First-principles data

When La<sub>6</sub>SnP<sub>2</sub>Se<sub>3</sub> (C2/m, #12) is calculated with r2SCAN+rVV10, the Sn-site V<sub>zz</sub> is -1.32 ×10²¹ V/m², the EFG asymmetry parameter η at the Sn site is 0.42, the P-site V<sub>zz</sub> is 0.57 ×10²¹ V/m² and the EFG asymmetry parameter η at the P site is 0.57.